Computed values

- orthorhombic AlIn2ScN4 (space group Amm2), Zr_{Sc} defect, 1/4 substitution: r2SCAN+D3(BJ) energy of substitution 0.93 eV
- tetragonal MgCs2Cl4 (space group I4/mmm): HSE calculated electronic band gap 6.19 eV
- rhombohedral Ti6NO (space group R-3), neutral V_{N} defect, 32-atom simulation cell: PBEsol+DMFT maximum PM-phase persistent d-shell moment 0.111 Bohr magnetons, largest instantaneous d-shell magnetic moment 1.649 Bohr magnetons
- rhombohedral Sn2Pd4Mg (space group R-3m), Cu_{Pd} defect (5-fold site), 1/16 substitution: GGA-PBEsol mean density of states in a window of roughly ±0.4 eV centred on EF 0.445 states/eV per atom
- ZrNi12 (space group I4/mmm), neutral Ni vacancy (12-fold site), 26-atom cell: r²SCAN mean density of states in a window of roughly ±0.4 eV centred on EF 1.186 states/eV per atom, spin polarization near the Fermi level -63.37 %, net μ_spin per cell 11.86 Bohr magnetons, largest atomic spin magnetic moment 0.670 Bohr magnetons
- tetragonal Zn4CsP3 (space group P4/mmm), Ba_{Cs} defect, 1/4 substitution: optB86b-vdW (remark: doubtful: it includes the strain energy of another functional's geometry) energy of substitution -0.78 eV
- monoclinic LiCO2 (space group P2_1/c), neutral V_{O} defect (site 1 of 2), 32-atom cell, chemical potentials of the pure elements: MS-B86bl (remark: doubtful: it includes the strain energy of another functional's geometry) formation enthalpy 4.80 eV
- trigonal Cs3Cl2Br (space group P-3m1), (11-20) face, 9.9 Å thick film: LAK ionization energy 5.58 eV
- monoclinic ZrTeS4 (space group P2/m), freestanding sheet, 2-layer slab: DFT-LDA cleavage energy 0.26 J m⁻²
- tetragonal ZnPd2Pt5 (space group I4/mmm), Ir_{Pt} defect (next to 8 Pt and 4 Zn), 1/25 substitution: HSE energy of substitution 0.37 eV
- triclinic Zr3Se4 (space group P-1): r²SCAN mean density of states in a window of roughly ±0.4 eV centred on EF 0.525 states/eV per atom
- tetragonal Ga7In (space group I4/mmm): r²SCAN calculated electronic band gap 0.00 eV
- Y3PdZn3Si2 (space group P31m), neutral Pd interstitial, 27-atom cell: DFT-LDA mean density of states in a window of roughly ±0.4 eV centred on EF 0.432 states/eV per atom
- trigonal Ca7Ba2 (space group P-31m), (10-11) face, 10.1 Å thick film: r²SCAN work function 2.44 eV
- orthorhombic GaY3Se2 (space group Immm), (010) face, 5.7 Å thick film: HSE (remark: doubtful: it includes the strain energy of another functional's geometry) surface energy σ 0.69 J m⁻²
- trigonal RhIr2 (space group P-3m1): OFR2 mean density of states in a window of roughly ±0.2 eV centred on EF 1.025 states/eV per atom, mean carrier speed at the Fermi energy 6.126 10⁵ m/s
- orthorhombic AlGa2N3 (space group C222_1), (110) face, 12.7 Å thick film: GGA-PBEsol surface energy σ 3.50 J m⁻²
- tetragonal SnHf2 (space group I4/mmm): GGA-PBEsol lowest zone-center optical phonon frequency (negative if imaginary) 145.7 cm-1
- Sc2CoAs (space group Amm2), (110) surface, 7.8 Å film: r2SCAN+rVV10 electron affinity χ 3.76 eV
- tetragonal PdPt6V (space group P4/mmm), neutral O_{i} defect, 32-atom cell, chemical potentials of the pure elements: HSE (remark: doubtful: it includes the strain energy of another functional's geometry) formation enthalpy 3.37 eV
- AlCo3Sc2, (10-10) surface slab, thickness ≈ 9 Å, indices referred to the ordered cell: r²SCAN calculated electronic band gap 0.00 eV
- monoclinic GaCl (gallium monochloride) (space group C2/m): rVV10 length of lattice vector a 9.013 Å, b lattice parameter 4.737 Å, cell length c 5.814 Å
- Ba3ScTi2O9 (space group P-3m1), neutral Sc-on-Ti antisite, 30-atom cell, from the pure elements: r²SCAN (remark: doubtful: it includes the strain energy of another functional's geometry) formation enthalpy 2.05 eV
- wolframite indium niobate, P_{In} defect, 1/4 substitution: GGA-PBEsol energy of substitution 1.52 eV
- tetragonal GaPdRh (space group I4mm), Cd_{Pd} defect, 1/9 substitution: HSE energy of substitution 0.38 eV
- tetragonal Ga2NiPtSr (space group P4/nmm), neutral Ni_{Ga} defect (4-fold site), 30-atom cell, chemical potentials of the pure elements: MACE-MPA-0 (machine-learned potential) formation enthalpy 1.11 eV
- monoclinic TiZrTe4 (space group P2/m), Sn_{Ti} defect, 1/4 substitution: r2SCAN+D3(BJ) length of lattice vector a 6.621 Å, b lattice parameter 3.946 Å, cell length c 6.843 Å, ⟨dNN⟩ (dopant site, 6-fold coordination) 2.975 Å, volume change per atom 3.143 %
- monoclinic Mo2NbS2Se4 (space group Cm), freestanding sheet, thickness 1 layer: r2SCAN+D3(BJ) work function 5.65 eV
- tetragonal TaHf2Si2 (space group P4/mbm), (100) face, 13.6 Å thick film: rMS-RPBEl calculated electronic band gap 0.00 eV
- tetragonal Nb2Ti2ZrN5 (space group I4mm), As_{N} defect (next to 5 Ti and 1 Zr), 1/25 substitution: r²SCAN length of lattice vector a 3.133 Å, cell length c 22.24 Å, ⟨dNN⟩ (dopant site, 6-fold coordination) 2.459 Å, volume change per atom 3.116 %
- Mo2VSnS8 (space group P3m1), In substituting for Mo (site 1 of 2), 1 in 6: rVV10 mean density of states in a window of roughly ±0.4 eV centred on EF 0.355 states/eV per atom, spin polarization near the Fermi level -13.06 %, largest atomic spin magnetic moment 0.855 Bohr magnetons
- tetragonal AuNb8 (space group I4/mmm): PET-MAD-S 1.6 (machine-learned potential) average volume per atom 18.1 A^3/atom